{"compound": "Ga₄Rh₅Ta", "space_group": "P4/mmm", "system": "(110) facet, thickness t = 4.1 Å", "method": "r²SCAN+SOC", "electron work function [eV]": 4.65}
{"compound": "Zn₃Zr₂", "space_group": "P4/mbm", "system": "(100) facet, thickness t = 12.9 Å", "method": "v2-sregTM", "electron work function [eV]": 3.40}
{"compound": "Y3Pt2PdIn2Sn", "space_group": "Amm2", "system": "(010) surface, 13.3 Å film", "method": "GGA-PBEsol", "electron work function [eV]": 3.60}
{"compound": "Ni₃CoFe₂", "space_group": "Cmmm", "system": "(100) facet, thickness t = 3.5 Å", "method": "r²SCAN+rVV10", "electron work function [eV]": 4.63}
{"compound": "Ga₂NiBa", "space_group": "Cmcm", "system": "(001) facet, thickness t = 3.5 Å", "method": "r²SCAN+rVV10", "electron work function [eV]": 3.29}
{"compound": "Al₂GaAuLa", "system": "(100) film, thickness ≈ 9 Å, indexed as {100} in the underlying tetragonal cell, Zn substituted for the outermost Al", "method": "GGA-PBEsol", "electron work function [eV]": 3.82}
{"compound": "IrY₂Ge", "space_group": "P2₁/m", "system": "(100) facet, thickness t = 10.7 Å", "method": "GGA-PBEsol", "electron work function [eV]": 3.65}
{"compound": "MgZrAg", "system": "(110) film, about 12 Å thick (on the ordered crystal's own axes), with Zn for the outermost Ag", "method": "GGA-PBEsol", "electron work function [eV]": 4.05}
{"compound": "Ti₃Zr₂N₅", "space_group": "Immm", "system": "(010) facet, thickness t = 4.4 Å", "method": "DFT-LDA", "electron work function [eV]": 3.01}
{"compound": "Sc₃SiTe₂", "space_group": "C2/m", "system": "(010) facet, thickness t = 6.0 Å", "method": "DFT-LDA", "electron work function [eV]": 3.65}
{"compound": "Zr₂Se₃Te", "system": "V_Te⁰ center in a sheet, 36-atom host supercell", "method": "r²SCAN", "remark": "doubtful", "electron work function [eV]": 4.85}
{"compound": "Ir₂NpSi₂", "space_group": "P4/nmm", "system": "(100) facet, thickness t = 8.2 Å", "method": "GGA-PBEsol", "remark": "not the ground state", "electron work function [eV]": 4.36}